First-principles data

| crystal | symmetry | case | method | remark | result |
|---|---|---|---|---|---|
| Au4Al | R-3m | (10-11) surface, 7.7 Å film | EAM (force field) | - | surface energy 1.07 J/m2 |
| ordered PbS$_{0.5}$Te$_{0.5}$ (11-20) | P3m1 | slab thickness = 4.3 Å | PBE | - | calculated smallest direct gap 1.249 eV |
| ordered Al$_{0.5}$In$_{1.5}$SbBi | Fmm2 | - | MACE-MPA-0 (machine-learned potential) | doubtful: it includes the strain energy of another functional's geometry | formation energy 0.05 eV/atom |
| Si$_{2}$N$_{2}$O | Cmc2$_{1}$ | V$_{\mathrm{N}}^{×}$ center, cell size N$_{atoms}$ = 30 | BLYP+D3(BJ) | - | net spin moment of the cell 1 μB; largest spin moment on one atom 0.341 μB |
| NbCo$_{2}$SbS$_{2}$ (100) | Pmn2$_{1}$ | slab thickness = 3.6 Å | PBEsol | - | electron affinity 4.60 eV |
| GeBi2Te4 | R-3m | - | r2SCAN+rVV10 | - | hole mass (harmonic mean over directions) 0.155 m_e |
| Ti$_{2}$AgIn | P4mm | - | RPBE | - | density of states within about 0.2 eV of the Fermi level 0.993 states/eV per atom; mean Fermi velocity 2.579 10⁵ m/s |
| gamma-GaSe | R3m | sheet, 1 monolayer | LDA | doubtful: it includes the strain energy of another functional's geometry | formation energy -0.50 eV/atom |